At the r²SCAN level, Fe2HfO5 in Cmcm shows an E(lowest collinear) − E(spin spiral) of 0.0 meV per magnetic atom, a magnitude of the spin-spiral wave vector q of 0 ° per nm and a departure from collinearity between the closest mutually rotated neighbouring moments in the spiral of 0.00 °.

At the r²SCAN level, Co3Cu5 (103) in P4/mmm shows a surface energy per unit area of 2.0 J/m^2.

At the r²SCAN+rVV10 level, HgWI6 in P-1 shows a cell volume per atom of 36 Å3/atom.

At the r²SCAN+rVV10 level, Sc3AsO6 in P-3m1 shows a mass density of 4.10 g/cm^3, a formation energy ΔEcp relative to the most competing phases of 293 meV/atom and an atomisation energy per atom of 6.25 eV atom⁻¹.

At the r²SCAN+U level, Cu2ZnNiO5 in P2/m shows an E_form of -1.0 eV atom⁻¹.

At the r²SCAN level, BaBiZnF7 in P2_1/c shows a mass density of 6.11 g/cm^3 and an atomisation energy per atom of 4.24 eV atom⁻¹.

At the r²SCAN+rVV10 level, Bi3InTe6 in P3m1 (no spin) shows a computed bandgap of 0.6 eV.

According to r²SCAN, CuGaMoO5 in Pbca has a mass density of 5.73 g/cm^3, a formation energy ΔEcp relative to the most competing phases of 36 meV/atom and an atomisation energy per atom of 5.08 eV atom⁻¹.

According to r²SCAN, CrMn2SiC in Cmcm has a magnetic moment of 1.5 μB/atom.

At the r²SCAN+rVV10 level, Ta2MnCo3 (11-20) in P6_3/mmc shows a WF of 4.4 eV.

According to r²SCAN+U, Ti2TcO6 in P2_1/c has a largest site-resolved magnetic moment of 1.61 μB, a saturation magnetic polarisation Js of 0.00 T and an energetic preference for ferromagnetism over the lowest-lying alternative ordering of -96 meV per magnetic atom.

According to r²SCAN, Ca2Au2O3 in Pmm2 has a formation energy ΔEcp relative to the most competing phases of 79 meV/atom and a D(EF) of 0.11 per eV per atom.

According to r²SCAN+DMFT at 600 K with a fixed double counting, paramagnetic, ScMnC2 in P63/mmc (double counting: fixed, bands: r2scan, kelvin: 600) has a gap in the paramagnetic DMFT spectral function of 0.0 eV and a largest single-axis instantaneous local moment from dynamical mean-field theory of 2.28 μB.

At the r²SCAN+U level, CsCeMnCl7 in P4_2/mmc (remark: not an altermagnet) shows a maximum spin polarization of the current over all directions of 0.00 %, a maximum altermagnetic spin splitting of 0.00 eV and an average AM spin splitting of 0.000 eV.

At the r²SCAN+rVV10 level, AlCrO4F in Cmc2_1 shows a cell volume per atom of 13 Å3/atom.

According to r²SCAN+rVV10, RuO3 in R-3c has an E_form of -0.8 eV atom⁻¹.

At the r²SCAN+rVV10 level, MgMn2Te3 in P4/nmm shows a modulus of rigidity (G) of 17 GPa and a Young's modulus of 41 GPa.

At the r²SCAN level, Zr3N (11-20) in P6_322 shows a WF of 3.3 eV.

According to r²SCAN, TiNbFe4Sn2 (103) in P4/mmm has a WF of 3.9 eV.

At the r²SCAN level, Ba2GaSe3 in Pma2 shows a computed smallest direct band-gap energy Eg,dir of 1.89 eV.

At the r²SCAN level, Ti3MnFe2N in F-43m shows a B0 of 164 GPa.

According to r²SCAN+U, CoTeO4 in I4_1md has an altermagnetic (AM) stabilisation energy ΔE = min(E_non-AM) − min(EAM) of -5.0 meV per magnetic atom.

According to r²SCAN+U, FeCrMoO6 in P2_1/c has a magnetic moment of 0.0 μB/atom.

At the rev-vdW-DF2, under hydrostatic pressure level, AuPS4 in P-1 shows a hydrostatic bulk modulus of 10 GPa.

According to r²SCAN+rVV10, VAu5BeSb3 in Fmmm has a magnetic moment of 0.0 μB/atom.

At the r²SCAN level, Na6BaI8 in Fm-3m shows a mass density of 3.82 g/cm^3, a formation energy ΔEcp relative to the most competing phases of 30 meV/atom and an atomisation energy per atom of 2.81 eV atom⁻¹.

At the a test of r²SCAN's magnetic order (no splitting calculated) level, BiBeRuO5 in P-1 (remark: not an altermagnet, but too close in energy to one to be ranked) shows a mean AM spin splitting at the HSE06 level of 0.000 eV.

At the r²SCAN+rVV10 level, YIF8 in P21 (no spin) shows an E_form of -2.8 eV atom⁻¹.

At the rev-vdW-DF2 level, PtSnS3 in R3m shows a computed bandgap of 0.0 eV.

According to r²SCAN, Zn3CrN4 in I-42m has a cell volume per atom of 11 Å3/atom.

According to r²SCAN+U, Zn3CoO4 in P3m1 has an E(lowest collinear) − E(spin spiral) of 3.4 meV per magnetic atom, a magnitude of the spin-spiral wave vector q of 741 ° per nm, a spin-spiral period length 2π/q of 5 Å and a departure from collinearity between the closest mutually rotated neighbouring moments in the spiral of 60 °.

According to r²SCAN, Zr2PtIn2 in I4_1/amd has a magnetic moment of 0.0 μB/atom.